Computed values

[DFT-LDA] carbon disulfide [R-3c]: average volume per atom = 22.2 A^3/atom
[PET-OMat-S (machine-learned potential)] zinc-blende cadmium sulfide, under uniaxial strain of -0.5% in the [001] direction: strain energy = 0.043 meV atom⁻¹, uniaxial stress (+ tensile, − compressive) = -0.127 GPa
[DFT (PBEsol)] SrPdAs [P6_3/mmc]: ρλ along the c-axis = 51.45 10⁻¹⁶ Ω m²
[DFT (r2SCAN)] LaScS2 [R3m], with the lattice vectors of LaYS2 (remark: doubtful): resistivity ρ at 300 K = 53.1 μΩ·cm
[PET-OMAD-S (machine-learned potential)] KNaIn2IBr3 [Pm]: compression modulus = 17 GPa
[DFT (r2SCAN)] ZnCdP4 [Pc]: average electronic part of the relative permittivity = 8.944, direction-averaged n(0) = 2.991
[DFT (r2SCAN)] AlSiCN [P3m1], biaxially strained by +3% in the (11-20) plane: ε⊥ (normal to the (11-20) plane) = -1.032 %
[hybrid DFT (HSE06)] Sr4Au4BiSb3 [P-43m]: computed E_gap = 0.00 eV
[TPSS] Li5TlO4 [P2/m]: computed direct band gap = 2.085 eV
[DFT (PBEsol)] NaLiTeO4 [I-4], +2.4% uniaxial strain along [110]: strain energy = 0.622 meV atom⁻¹, uniaxial stress (+ tensile, − compressive) = 0.520 GPa
[DFT (r2SCAN)] KCuCl2 [I-42d], -0.75% biaxial strain in the (001) plane: unit cell dimension a = 7.063 Å, c-axis length = 7.669 Å, D_calc = 3.014 g cm⁻³, ⟨dNN⟩ = 2.519 Å, shortest Cl–neighbor distance in the first coordination shell = 2.325 Å, largest Cl–ligand distance in the first coordination shell = 2.325 Å
[PET-OMat-S (machine-learned potential)] Sc2TiInN [P4/mmm] (remark: doubtful: the cell and its end members may not have kept one structure): E_mix (ref. Ti3InN and Sc3InN, both Pm-3m) = 23.13 meV atom⁻¹
[hybrid DFT (HSE06)] KAgZn3S3O [Cm]: average volume per atom = 20.1 A^3/atom
[DFT (r2SCAN)] Sn3Si7 [R3m], with the lattice vectors of Ge3Si7 (remark: without LO-TO splitting): highest-frequency Γ mode without LO–TO splitting = 559 cm-1
[HSE06+D3(BJ)] TaWV2S8 [Pmm2]: ΔHf = -1.13 eV per atom
[DFT-LDA] CaLu2S3 [P-3m1]: computed E_gap = 0.00 eV
[PET-OMAD-S (machine-learned potential)] Ta3Mg [P4/mmm]: elastic stiffness constant C44 = 78.50 GPa, νH = 0.299, vL (polycrystal) = 3.790 km s⁻¹, shear sound speed (polycrystalline) = 2.030 km s⁻¹, Debye temperature ΘD from the average sound velocity = 256.5 K
[DFT (r2SCAN)] In2GaAlAs3P [Cm], +2% biaxial strain in the (001) plane: lowest zone-centre optic mode frequency (negative when imaginary) = 56.22 cm-1
[r²SCAN+D3(BJ)] HfRh2Cu [Fm-3m]: average volume per atom = 14.6 A^3/atom
[DFT (PBEsol)] cobalt phosphosulfide [Pmn2_1], +2% strain along the [100] axis, no transverse cell relaxation: strain energy = 4.936 meV atom⁻¹, uniaxial stress (+ tensile, − compressive) = 5.967 GPa
[hybrid DFT (HSE06)] ScPdAg [I4mm]: average volume per atom = 17.9 A^3/atom
[DFT-LDA] Sn3TeSe5 [R3]: average volume per atom = 25.6 A^3/atom
[rVV10] Ta2Re2S7Se [P3m1]: average volume per atom = 19.6 A^3/atom
[optB88-vdW] Ti2Te [P63/mmc]: D(E) averaged from about 0.2 eV below to about 0.2 eV above EF = 0.821 states/eV per atom
[hybrid DFT (HSE06)] TaNb2N [Cmmm]: lowest zone-centre optic mode frequency (negative when imaginary) = 106.5 cm-1
[DFT (PBEsol)] Rh2Pd3 [I4/mmm]: D(E) averaged from about 0.2 eV below to about 0.2 eV above EF = 1.830 states/eV per atom, G_VRH = 94.22 GPa, E_VRH = 249.6 GPa, elastic stiffness constant C11 = 373.3 GPa, elastic stiffness constant C12 = 141.8 GPa, elastic stiffness constant C13 = 198.8 GPa
[HSE12s+SOC] TiAuIn2 [P4/mmm], under uniaxial strain of -3.6% in the [001] direction: lowest zone-centre optic mode frequency (negative when imaginary) = 54.85 cm-1
[hybrid DFT (HSE06)] Mg2CdSc6Ga3 [Cmmm]: average volume per atom = 20.5 A^3/atom
[r²SCANh] AgHg2InS4 [I-42m], +3% strain along the [001] axis, no transverse cell relaxation: computed E_gap = 0.83 eV
[DFT (PBEsol)] AgSnSb [F-43m]: G_VRH = 14.40 GPa, E_VRH = 40.36 GPa, elastic stiffness constant C11 = 99.44 GPa, elastic stiffness constant C12 = 52.15 GPa, elastic stiffness constant C44 = 10.22 GPa, νH = 0.401
[BEEF-vdW] TiPtGa [P6_3/mmc]: lowest zone-centre optic mode frequency (negative when imaginary) = 80.74 cm-1
[PET-OMat-S (machine-learned potential)] PtNi3 [R-3m], +3% shear, axes [1-100] and [0001] (remark: without LO-TO splitting): highest-frequency Γ mode without LO–TO splitting = 282 cm-1